Compound, Space group, System, Functional, Remark, Mean electron mass [m_e]
orthorhombic O2Se, "P212121, No. 19", -, SCAN, doubtful, 1.27
tetragonal HgSe4Zn3, "I-42m, No. 121", -, WC, -, 0.05
ZrGe2O6, P-31m, -, DFT-LDA, doubtful, 0.78
tetragonal AlBr4Cu, "I-4, No. 82", -, r2SCAN-L, -, 0.37
triclinic C7H11NO5, "P-1, No. 2", "uniaxial ε_[010] = +2%, ε⊥ = 0", r2SCAN+D3(BJ), doubtful, 6.70
tetragonal Cl5MoORb2, "I4mm, No. 107", (110) in-plane biaxial strain of +2%, DFT-LDA, doubtful: the gap is so narrow that the bands may be inverted, 1.65
triclinic C8H6N2O2Se4, "P-1, No. 2", (100) in-plane biaxial strain of +1.6%, rev-vdW-DF2, doubtful, 0.78
Sn2BiScSe2S3, Cm, +3.6% biaxial strain in the (001) plane, GLLB-SC, -, 0.26
orthorhombic Ge2N2O, "Cmc21, No. 36", "[100], [010] shear strain component = +1.12%", r2SCAN meta-GGA, -, 0.32
monoclinic As2Ga5P3, "C2, No. 5", -, r2SCAN meta-GGA, doubtful, 0.19
monoclinic HfO5W, "C2/m, No. 12", "Cm chemical order, 86% hetero-pairs", r2SCAN meta-GGA, doubtful, 0.52
monoclinic C3Cl3N3, "C2/c, No. 15", -, rVV10, -, 2.13
triclinic NaO12SbV4, "P-1, No. 2", (001) in-plane biaxial strain of +2%, DFT (PBEsol), -, 3.17
Cd5ZnSTe5, Pmm2, -, TASK, -, 0.14
Li3RhH6, C2/m, -, MS1, -, 0.98
trigonal Al6SSe3Te2, "P3m1, No. 156", (0001) in-plane biaxial strain of +1%, GLLB-SC, -, 0.49
Na2SnBrI3, I4mm, at 3 GPa, HSE06 hybrid DFT, -, 0.09
Pb3AsO4F3, P1, -, DFT (PBEsol), -, 1.22
tetragonal Hf2S7Sr3, "I4/mmm, No. 139", at the lattice parameters of Ba3Hf2S7, r2SCAN meta-GGA, -, 0.28
rhombohedral BiCd2O6Sb, "R-3, No. 148", -, WC, doubtful, 0.77
monoclinic C2H8FN4O4P, "Cc, No. 9", "uniaxial ε_[001] = -2.4%, ε⊥ = 0", HSE06+D3, -, 3.14
titanite-type CaGe2O5, "C2/c, No. 15", P = 16 GPa, DFT-LDA, -, 0.37
trigonal F9GaSc2, "P-3m1, No. 164", "uniaxial ε_[0001] = -3.6%, ε⊥ = 0", HSE06 hybrid DFT, doubtful: two programs disagree under PBEsol, 3.61
monoclinic SSeTe2Zn4, "Cm, No. 8", -, DFT (PBEsol), -, 0.11
rhombohedral Lu6MoO12, -, uniaxial strain ε = -3% along [0001], r2SCAN meta-GGA, doubtful, 4.23
rhombohedral As7B3Ga4, "R3, No. 146", -, MS0, -, 0.31
monoclinic GdO4V, "P2/c, No. 13", at the lattice parameters of GdTaO4, HSE12s, doubtful, 2.21
triclinic AgAuLa2O4, "P-1, No. 2", uniaxial strain ε = +1% along [010], r2SCAN meta-GGA, -, 0.62
triclinic C6H4ClN3, "P-1, No. 2", -, r2SCAN+rVV10, doubtful, 3.59
monoclinic BaCF, "C2/m, No. 12", "[100], [010] shear strain component = +4.5%", mBJ, -, 1.13
delafossite AgInO2, -, "[1-100], [11-20] shear strain component = +2.25%", r2SCAN meta-GGA, -, 0.32
tetragonal As2AuBa4Cu, "P4/mmm, No. 123", -, HSE06 hybrid DFT, -, 0.16